Computed values

Formula; Symmetry; Case; Method; Energy difference ΔE with respect to the C2/c ordered configuration [meV/atom]
Pb₃Se₂Te; C2/m; Immm order; GFN1-xTB (tight binding); 15.69